Computed values

* PtAgAs (F4̄3m): SCAN V/N 18.7 Å³ per atom
* Zr3Ti3CoSe2 (P-62m): vdW-DF2 V/N 18.7 Å³ per atom